| Compound | Space group | Theory | Computed bandgap energy [eV] |
|---|---|---|---|
| barium aluminum niobium oxide (Ba₂AlNbO₆) | #164 | DFT-HSE06 | 4.27 |